Simulation summary

CoNi₃B₂ [Fmm2] by r²SCAN → rigidity modulus 115 GPa, Young's modulus E 302 GPa
K₃Mn₅Al₂Ge₂O₁₈ [C2/m] by r2SCAN+rVV10 → rigidity modulus 57 GPa, Young's modulus E 147 GPa